Within optPBE-vdW, Sc₂Ge₃ (Immm) (remark: doubtful: it includes the strain energy of another functional's geometry) is found to have a formation enthalpy of -0.62 eV/atom.
Within r2SCAN meta-GGA, La2ScInN (P4/mmm) is found to have a formation enthalpy of -1.05 eV/atom.
Within HSE06 hybrid DFT, Ba₃Sb₂P (P6̄2m) (remark: doubtful: it includes the strain energy of another functional's geometry) is found to have a formation enthalpy of -1.16 eV/atom.
Sb₂STe₂ (P2/m) was studied in PBEsol+D3(BJ) (remark: doubtful: it includes the strain energy of another functional's geometry), where its formation enthalpy equals -0.14 eV/atom.
Ba3CaTe2Se2 (Imm2) was studied in DFT (PBEsol), where its formation enthalpy equals -1.85 eV/atom.
Within r2SCAN meta-GGA, Sc3Au2Zn2In2 (Cm) is found to have a formation enthalpy of -0.60 eV/atom.
MnFe3B4 (C2/c) was studied in MS-B86bl (remark: doubtful: it includes the strain energy of another functional's geometry), where its formation enthalpy equals -0.37 eV/atom.
NaZnP (P6̄m2) was studied in HSE06 hybrid DFT, where its formation enthalpy equals -0.46 eV/atom.
Ba₄SnH₁₀ (I4/m) was studied in r2SCAN meta-GGA, where its formation enthalpy equals -0.32 eV/atom.
SrRh₆Sn₃Bi (P6̄m2) was studied in r2SCAN meta-GGA, where its formation enthalpy equals -0.42 eV/atom.
Within LDA+SOC, CsVCl₆ (R3̄m) is found to have a formation enthalpy of -1.48 eV/atom.
Sc₂PdAuGa₄ (Amm2) was studied in r2SCAN meta-GGA, where its formation enthalpy equals -0.73 eV/atom.